{"compound": "MnIrCoGe", "space_group": "F-43m", "method": "GGA-PBEsol", "magnetic moment [μB/atom]": 1.25}
{"compound": "PtCoNi", "space_group": "P3m1", "method": "LDA", "heat of formation [eV atom⁻¹]": 0.08}
{"compound": "Rb2CaMgSb2", "space_group": "P-4m2", "system": "+1% uniaxial strain along [001], other dimensions held", "method": "vdW-DF3-opt2", "computed E_g [eV]": 1.04}
{"compound": "Ag2SbScSe4", "space_group": "Ama2", "method": "r²SCAN", "computed minimum vertical band gap [eV]": 0.835}